Simulation summary

formula	symmetry	case	theory	result
Zn4MgTe5	#82	-	HSEsol	ΔEf -0.66 eV per atom
Hg3CuPd5	#107	pair: Cu Hg	PET-MAD, in a cluster expansion on structures that the potential relaxed and DFT didn't	energy of ordering from the cluster expansion of a machine-learned force field 9 meV per atom
(01-12) BeCaO2 surface	#152	-	r2SCAN meta-GGA	surface energy γ 1.36 J m⁻²
ZnHgTe2	#122	-	HSE06+D3	calculated bandgap 1.17 eV
BeVZr3B7	#156	-	r2SCAN meta-GGA	magnetization M 0.00 Bohr magnetons per atom
CdTe3	#9	-	r2SCAN+rVV10	volume per atom 32.3 Å³/atom
Ba2HfTiO6	Fm-3m	-	G0W0 from r2SCAN	hole Fermi-surface complexity factor from one-shot GW 4.8; mh* (G0W0, lightest direction) 1.93 m0; hole mass mh at the G_0W_0 level (max. over directions) 1.93 m0; assured p-type complexity factor calculated with G0W0 3.7; assured hole density-of-states effective mass (G0W0) 4.16 m0
AlSbO4	#35	-	r2SCAN meta-GGA	volumetric mass density 5.76 g/cm3; signed distance to the hull of all other phases (positive above) 23 meV per atom; cohesive energy (E_coh) 5.21 eV per atom